Within BEEF-vdW, a neutral Tl monovacancy in tetragonal Cs₂TlCl₅ [I4mm, tetragonal] (32-site supercell, all Δμ = 0 relative to the elemental phases) (remark: doubtful: it includes the strain energy of another functional's geometry) is found to have an E_form of 3.75 eV.
Within DFT (PBEsol), neutral Li at an interstitial site in cotunnite-type europous chloride (Eu-rich limit, 24-atom supercell) is found to have an E_form of 1.33 eV.